{"compound": "Rh5Bi8", "space_group": "C2/m", "system": "(110) surface", "method": "r2SCAN+rVV10", "work function Φ [eV]": 4.3}
{"compound": "V3GaSi5(03-31) slab", "space_group": "P3_121, trigonal", "method": "r2SCAN", "work function Φ [eV]": 4.5}
{"compound": "Ho2ScOsB8(140) slab", "space_group": "Pmc2_1, orthorhombic", "method": "r2SCAN", "work function Φ [eV]": 3.9}
{"compound": "Zr2TiNi2(110) slab", "space_group": "Pnnm, orthorhombic", "system": "spin-unpolarized", "method": "r2SCAN", "work function Φ [eV]": 3.4}
{"compound": "Al3Si", "space_group": "Pm-3m", "system": "(211) surface", "method": "r2SCAN", "work function Φ [eV]": 4.2}
{"compound": "B5CN4(013) slab", "space_group": "Pmma, orthorhombic", "method": "r2SCAN", "work function Φ [eV]": 4.4}
{"compound": "Ir8B8I(001) slab", "space_group": "C2/m, monoclinic", "method": "r2SCAN", "work function Φ [eV]": 5.7}
{"compound": "Ho5Pt4(101) slab", "space_group": "Pnma, orthorhombic", "method": "r2SCAN", "work function Φ [eV]": 3.4}